Computed values

Task: estimate the SevenNet-l3i5 (machine-learned potential) result for a neutral aluminum-on-indium antisite (Al$_{\mathrm{In}}$) (site 5 of 5) in In$_5$AlN$_6$ (P3m1) (36-atom cell, from the pure elements).
Answer: defect formation enthalpy ΔH$_f$ -2.75 eV

Q: What does HSE03 give for a (100) slab of Sr$_2$GaTaO$_6$ (I4/m) (5.5 Å film)?
A: The electron affinity χ is 1.32 eV.

Q: What does DFT (PBE) give for a (100) slab of Ag$_2$Na$_2$OTe (Cmm2) (12.2 Å film)?
A: The electron affinity χ is 3.12 eV.

Task: estimate the rVV10 result for Bi3SbSeTe5 (Cm).
Answer: heat of formation -0.21 eV atom⁻¹

Task: estimate the PET-OMat-S (machine-learned potential) result for TiSi (Cmmm).
Answer: average volume per atom 14.6 Å^3/atom

Q: What does DFT (PBE) give for a fluorine-for-oxygen substitution (F$_{\mathrm{O}}$) (next to 1 Si and 2 Ti) in TiSiO$_4$ (Cmmm) (25% F) (remark: doubtful)?
A: The calculated width of the largest electronic gap close to E$_F$ is 1.844 eV.

Task: estimate the DFT (PBEsol) result for an iodine-for-tellurium substitution (I$_{\mathrm{Te}}$) (next to 3 Hg and 1 Mg) in ordered Mg$_{0.5}$Hg$_{0.5}$Se$_{0.5}$Te$_{0.5}$ (R3m) (1 in 8).
Answer: ΔE$_{sub}$ -0.07 eV

Q: What does HSE06@PBE give for a (11-20) slab of Ga$_2$CS (R3m) (8.8 Å film)?
A: The IP is 5.50 eV.